Computed values

[DD-PBE0 on r2SCAN geometries] single interstitial Ga atom in a-InGaZnO4, Fermi level at mid-gap (remark: not checked against measurements; a learned potential made the glass): charge state with the lowest formation energy = 3 e
[r2SCAN+rVV10] a free-standing (001) film of 6 cation layers cut from polar orthorhombic (Pca21) HfO2, polar axis c, with 1 HF taken up on each face per 26 Å² cell, faces named by its polarization as cut (remark: not checked against measurements; the film left that phase as it relaxed, and what it became depends on the search): layer-resolved ECoN, cation layer 1 from the positive (P+) polar surface = 6.0, layer-resolved ECoN, cation layer 2 from the positive (P+) polar surface = 6.8, layer-resolved ECoN, cation layer 3 from the positive (P+) polar surface = 6.7, layer-resolved ECoN, cation layer 4 from the positive (P+) polar surface = 6.7, layer-resolved ECoN, cation layer 5 from the positive (P+) polar surface = 6.7, layer-resolved ECoN, cation layer 6 from the positive (P+) polar surface = 6.0
[PBEsol ΔSCF on r2SCAN+rVV10 geometries] pristine NiSi(010) in the Pnma setting with b as the smallest lattice parameter, Cl atom (in AlCl2; bonded to Al, and to Ni of the surface) of reacted AlMeCl2 (split into AlCl2 (on Ni and Si) and CH3 (on Si)), coverage 0.89 per nm² (remark: its lab check passed, but had no case like this; the thin slab distorts; the surface is metastable, as it has a lower form; other products may be lower): Cl 2p3/2 XPS peak position on a Fermi-referenced binding-energy scale calibrated with one measured line = 198.60 eV
[HSE06 ΔSCF on r2SCAN geometries] low-density a-InGaZnO4 (ρ = 5.53 g/cm³), O atom (neighbours Ga at 1.94 Å (which has 5 O), In at 2.08 Å (4 O), In at 2.19 Å (6 O); 3.5 Å from the defect) at an O vacancy (charge 0; the missing O was bonded to 2 In and 2 Ga; nearest metals Ga at 1.7 Å, In at 1.8 Å, In at 2.4 Å, Ga at 2.5 Å and In at 3.3 Å) (remark: not checked against measurements; a learned potential made the glass): O 1s XPS binding energy shift vs. the mean over O atoms in the defect-free film = -0.50 eV